Calculated properties

cubic GaN doped with magnesium to a concentration of 10^16 cm⁻³ and annealed at 610 °C after growth at 850 °C, anion share 0.9 and a hydrogen pressure of 10^0 bar by VASP (PBEsol with hybrid band edges) (remark: hydrogen from H2 or its compound with the anion, whichever gives it the lower chemical potential) → acceptor energy level 0.127 eV
Cu2O containing 10^18.5 Li atoms/cm³, grown at 800 °C and anion richness 1 (0 = anion-poor, 1 = anion-rich) by VASP (PBEsol) → acceptor energy level 0.145 eV